1. Hf2CN in Pmmn, (100)-plane biaxial strain: -0.8%: PBE N(E) within ~0.2 eV of EF 0.192 states/eV per atom, strain energy Es 3.053 meV/atom, mean in-plane normal stress in the tension-positive convention -4.719 GPa